formula & symmetry & case & functional & remark & result \\
\hline
CCCCC* dissociation into CCCC* and C* on the Al/Ni-terminated NiAl(110) surface & - & - & harmonic transition-state theory on RPBE//rev-vdW-DF2 & - & log10 k$_{fwd}$ (s⁻¹) at 200 °C -5.0; log10 k$_{fwd}$ (s⁻¹) at 300 °C -1.9; log10 k$_{fwd}$ (s⁻¹) at 400 °C 0.3; common logarithm of the rate constant of the back reaction in s⁻¹ per site, at 300 °C and unit coverages 3.6 \\
gas-phase reaction W(O)HBr3 → WOBr2 + HBr & - & - & r²SCAN-D4//PBE0-D3(BJ) & not checked against measurements; a ground state's spin is unsure & enthalpy of reaction at 298 K 181.4 kJ/mol \\
NiSi$_{2}$ & Fm$\bar{3}$m & Ni-site P & GGA-PBEsol & not checked against measurements & relaxation volume ΔV$_{rel}$ 8.5 Å³; formation energy sensitivity to equibiaxial tensile strain in the (001) plane, ∂E$_{form}$/∂ε -49 meV/%; formation energy change per unit tensile strain under [100] uniaxial stress -14 meV/% \\
hydroxylated α-cristobalite SiO$_{2}$(101) with 4.9 single silanols per nm² & - & etch step (*O)3SiF + HCl(g) → (*O)2SiClF + *OH (HCl breaking the Si-O back bond), surface area of 1.63 nm² per cell & r²SCAN+rVV10 & - & net Bader charge on the reacting Si atom at the saddle point 3.32 e; net Bader charge on the reacting O atom at the saddle point -1.55 e; net Bader charge on the reacting Cl atom at the saddle point -0.73 e; net Bader charge on the reacting H atom at the saddle point 0.64 e \\